Task: estimate the HSE12s result for the (101) surface of ScTi4Rh5 [P4/mmm] (11.7 Å film).
Answer: calculated band gap 0.00 eV

Q: What does HSE06 give for Ga₄BAs₄Sb [No. 160] (remark: doubtful: it includes the strain energy of another functional's geometry)?
A: The formation energy is -0.17 eV/atom.

Task: estimate the PBEsol result for a (101̄1) slab of hexagonal lanthanum(III) oxide (film thickness 8.9 Å).
Answer: VBM depth below vacuum 2.36 eV

Task: estimate the r2SCANh result for Si_B in Li₂B₂S₅ [No. 63] (on 1 of 8 sublattice sites).
Answer: calculated largest gap near E_F 1.899 eV, calculated E_LUMO − E_HOMO 1.899 eV, net μ_spin per cell 1 Bohr magnetons and maximum local spin moment 0.393 Bohr magnetons

Task: estimate the r²SCAN result for a neutral Cu vacancy in CaCuBN [P4/nmm] (32-atom cell, from the pure elements) (remark: doubtful).
Answer: defect formation enthalpy ΔH_f 0.88 eV

Task: estimate the HSE06 result for a (110) slab of AuSnSb₂ (gold tin antimonide) [No. 122] (film thickness 9.0 Å) (remark: doubtful: the gap is so narrow that the bands may be crossed or inverted).
Answer: calculated direct gap E_g,dir 0.142 eV

Task: estimate the r²SCAN result for neutral Ge_Sc in Sc₂La₂Ge₂N [No. 139] (35-atom simulation cell).
Answer: mean radial displacement of the defect's first coordination shell (positive outward) 0.123 Å and maximum displacement of a host atom from its unrelaxed position 0.123 Å

Task: estimate the r2SCAN+SOC result for a neutral S-on-C antisite in Zr4InC2S [P-6m2] (32-atom cell, from the pure elements) (remark: doubtful: it includes the strain energy of another functional's geometry).
Answer: defect formation enthalpy ΔH_f -0.31 eV